Simulation summary

Task: estimate the LAK result for HfTa$_2$N$_3$ [P-6m2].
Answer: DOS within ~0.4 eV of E$_F$ 0.343 states/eV per atom

Task: estimate the DFT-PBE result for Nb$_2$HfN$_3$ [I4/mmm].
Answer: DOS within ~0.2 eV of E$_F$ 0.410 states/eV per atom

Q: What does DFT-r2SCAN give for AlLa$_3$ [Pm-3m]?
A: The cell volume per atom is 31.0 A^3/atom.

Q: What does DFT-r2SCAN give for SnAgSc$_2$ [F-43m] (using the Li$_2$AgSn cell parameters)?
A: The DOS within ~0.2 eV of E$_F$ is 1.758 states/eV per atom and the mean carrier speed at the Fermi energy is 1.594 10⁵ m/s.